## ordered Hf$_{0.5}$Zr$_{0.5}$O$_2$ (space group P$\bar{1}$), point defect $\mathrm{B_{Zr}}$, ordered alloy
r2SCAN results
nearest-neighbour B–O distance, charge state +3: 1.40 Å
off-center distance of the B dopant, charge state +3: 1.29 Å
nearest-neighbour B–O distance, charge state 0: 1.37 Å
off-center distance of the B dopant, charge state 0: 1.29 Å
nearest-neighbour B–O distance, charge state -1: 1.37 Å
off-center distance of the B dopant, charge state -1: 1.27 Å

## cubic Dy$_2$O$_3$, point defect $\mathrm{B_{O}}$
r2SCAN results
nearest-neighbour B–O distance, charge state +5: 1.49 Å
off-center distance of the B dopant, charge state +5: 2.68 Å
nearest-neighbour B–O distance, charge state +4: 1.49 Å
off-center distance of the B dopant, charge state +4: 2.77 Å
nearest-neighbour B–O distance, charge state +2: 1.40 Å
off-center distance of the B dopant, charge state +2: 2.33 Å

## LiNbO3-type LiTaO$_3$, point defect $\mathrm{B_{Ta}}$
HSE06 results
remark: this charge state isn't settled
nearest-neighbour B–O distance, charge state +4: 1.37 Å
off-center distance of the B dopant, charge state +4: 1.46 Å
nearest-neighbour B–O distance, charge state +3: 1.38 Å
off-center distance of the B dopant, charge state +3: 1.42 Å
nearest-neighbour B–O distance, charge state -2: 1.39 Å
off-center distance of the B dopant, charge state -2: 1.06 Å

## normal spinel MgAl$_2$O$_4$, point defect $\mathrm{B_{i}}$
r2SCAN results
nearest-neighbour B–O distance, charge state +3: 1.37 Å
nearest-neighbour B–O distance, charge state +1: 1.22 Å
nearest-neighbour B–O distance, charge state -2: 1.47 Å

## bixbyite In$_2$O$_3$ (space group Ia$\bar{3}$), point defect $\mathrm{B_{In}}$, Wyckoff position 24d, coordinated by 6 O at an average distance of 2.19 Å
HSE06 results
nearest-neighbour B–O distance, charge state +4: 1.38 Å
off-center distance of the B dopant, charge state +4: 1.06 Å
nearest-neighbour B–O distance, charge state +2: 1.45 Å
off-center distance of the B dopant, charge state +2: 0.86 Å
nearest-neighbour B–O distance, charge state 0: 1.40 Å
off-center distance of the B dopant, charge state 0: 1.08 Å

## tetragonal GeO$_2$, point defect $\mathrm{B_{O}}$
r2SCAN results
nearest-neighbour B–O distance, charge state +2: 1.45 Å
off-center distance of the B dopant, charge state +2: 1.96 Å
nearest-neighbour B–O distance, charge state +1: 1.46 Å
off-center distance of the B dopant, charge state +1: 2.00 Å